Computed values

formula	space group	case	measured	theory	remark	result
Ta4C3N	Pm-3m, No. 221	-	-	DFT-PBEsol	-	formation enthalpy -0.87 eV atom⁻¹
Nb3P	I-42m	at 20 GPa	-	PET-OMat-S (machine-learned potential)	-	average volume per atom 15.3 Å^3/atom
ordered W0.5Mo0.5N	Imm2, No. 44	biaxially strained by +0.8% in the (010) plane	-	PET-OMAD-S (machine-learned potential)	-	average volume per atom 10.0 Å^3/atom
YSc2AlN4	I4/mmm, No. 139	uniaxially strained by +3% along [100], zero transverse strain	-	LAK	-	calculated Eg^dir 0.957 eV
Ni3AgBi	P-6m2, No. 187	with the lattice vectors of Ni3InBi	-	DFT-PBE	-	DOS near EF (about ±0.2 eV) 0.769 states/eV per atom
BaAl2SnO6	R32, No. 155	at p = 7.5 GPa	-	DFT-PBE	-	calculated VBM–CBM gap 0.37 eV
CdSn3O4	P4mm, No. 99	with the lattice vectors of MgSn3O4	-	DFT (LDA)	doubtful: the gap is so narrow that the bands may be inverted	average electron effective mass 0.83 m_e
SiC	P-6m2, No. 187	-	SiC (4-layer polytype, P63mc): density = 3.21 g/cm³ (ceramic, sintered, mixed 4H/6H, powder with 0.6 wt% O)	rVV10	-	length of lattice vector a 3.303 angstrom; lattice constant c 14.75 angstrom; density 1.911 g/cm^3; mean nearest-neighbour (NN) spacing 1.907 angstrom; minimum Si–neighbor distance d_min 1.907 angstrom
TaS2	-	two-dimensional structure	-	PET-OMat-S (machine-learned potential)	-	formation enthalpy -1.06 eV atom⁻¹
ScTlS2	P63/mmc	-1% biaxial strain in the (10-10) plane	-	PET-OMAD-S (machine-learned potential)	-	E(ε) − E(0) 1.610 meV per atom; average in-plane normal stress (+ tensile, − compressive) -1.162 GPa
CrMnO4	Cmmm, No. 65	at p = 15 GPa	Mn0.5Cr0.5O2 (alloy, orthorhombically distorted rutile, CaCl2 type, Pnnm) at ambient pressure: saturation moment per atom = 0.107 μB	DFT-PBEsol	-	net magnetic moment μ 0.15 μ_B/atom
NbMoS4	P-6m2	-	-	rev-vdW-DF2	-	lowest zone-centre optic mode frequency (negative when imaginary) 30.21 1/cm
ordered W0.5Mo0.5Al5	P312, No. 149	+1% uniaxial strain parallel to [1-100]	-	revPBE	-	calculated VBM–CBM gap 0.00 eV
CdVCrO4	Cmcm	-	-	PBE+U	-	length of lattice vector a 6.008 angstrom; b-axis length 9.093 angstrom; lattice constant c 6.941 angstrom
TaNbCN	P3m1, No. 156	biaxially strained by -1.2% in the (0001) plane	-	DFT-PBEsol	-	perpendicular strain ε⊥ along the (0001) normal 0.686 %
BaHfSe2	R3m, No. 160	-	-	DFT-PBEsol	-	density 5.818 g/cm^3; mean nearest-neighbour (NN) spacing 2.674 angstrom; length of lattice vector a 4.437 angstrom; lattice constant c 23.80 angstrom; Se-site bond distance averaged over the first neighbor shell 2.577 angstrom